{"formula": "Y3InS6", "sg": "Cmc21", "case": "(110) surface", "xc": "r²SCAN+rVV10", "surface energy [J/m2]": 0.71}
{"formula": "(01-18) Cs2Ag3Bi2 surface", "sg": "R-3m", "xc": "r²SCAN", "surface energy [J/m2]": 0.14}